Computed values

Within HSE06 hybrid DFT, La1 O6 Sr2 Ta1 (space group P2_1/c, #14) is found to have a computed Eg of 5.32 eV.
Within r2SCAN+rVV10, Cu2 O6 Se1 (space group P-1, #2) is found to have a calculated density of 4.47 g cm⁻³ and a cohesive energy (E_coh) of 3.74 eV atom⁻¹.
Within r2SCAN meta-GGA, Nb1 Pt3 Si1 (space group I4/mmm, #139) is found to have an enthalpy of formation of -0.76 eV atom⁻¹.
F18 Fe4 Mn3 (space group I-43m, #217) was studied in r2SCAN+U+rVV10, where its calculated density equals 4.42 g cm⁻³ and its E_compound − E_competing phases equals 133 meV atom⁻¹.
Within r2SCAN+U+rVV10, N2 O7 V1 (space group P1, #1) is found to have a volume per atom of 13.5 Å^3/atom.
Within r2SCAN meta-GGA, hexagonal Pd2Ge (space group P-62m, #189) is found to have a shear elastic modulus of 44 GPa and an E of 122 GPa.
Cu2PF (space group P-1) was studied in r2SCAN+rVV10, where its enthalpy of formation equals -0.84 eV atom⁻¹.
Br6 Cs2 Er1 Ga1 (space group P2_1/c, #14) was studied in HSE06 under pressure (with r2SCAN+rVV10's cells and pressures) (remark: 4f levels left out), where its volume deformation potential aV of the smallest direct HSE06 gap equals 4.64 eV.
Within r2SCAN meta-GGA, VWCu2 (space group F-43m) is found to have a volume per atom of 13.4 Å^3/atom.
Within r2SCAN meta-GGA, Ga1 Nb1 O2 (space group P6_3/mmc, #194) is found to have an enthalpy of formation of -2.02 eV atom⁻¹.
B1 Mo1 W1(102) surface (space group P4/mbm, #127) was studied in r2SCAN meta-GGA, where its E_surf equals 3.35 J/m².
Within r2SCAN meta-GGA, Ca2CuSnGeAs (space group P21/m) is found to have a volume per atom of 24.8 Å^3/atom.
Bi4As2S3 (space group Pnma) was studied in r2SCAN+rVV10, where its enthalpy of formation equals -0.24 eV atom⁻¹.
Within r2SCAN meta-GGA, Cu2HfO3 (space group R3c) is found to have a volume per atom of 13.4 Å^3/atom.
Within r2SCAN meta-GGA, B12 P1 Si8 (space group P-1, #2) (spin polarization neglected) is found to have a volume per atom of 12.5 Å^3/atom.
Within r2SCAN meta-GGA, the (100) surface of Y5Ni2 (space group C2/c) (no spin) is found to have an E_surf of 1.12 J/m².